First-principles data

[r2SCAN+rVV10] ScAgZnAl (F-43m), +2% (001) biaxial strain: average electron speed at the Fermi level = 8.164 10⁵ m/s
[GGA-PBEsol] HfRu3B (Pm-3m): DOS within ~0.2 eV of EF = 0.572 states/eV per atom, shear modulus (VRH average) = 156.6 GPa, polycrystalline Young's modulus (Hill) = 392.1 GPa, elastic constant C11 = 520.6 GPa, elastic constant C12 = 134.9 GPa, elastic constant C44 = 136.2 GPa
[GGA-PBEsol] NaLi2P (R3m): theoretical energy gap = 0.51 eV
[r²SCAN] AgGaS2 (Cc) (remark: doubtful: two programs disagree under PBEsol): theoretical energy gap = 1.54 eV [expt.: AgGaS2 (chalcopyrite, I-42d): band gap = 2.55 eV]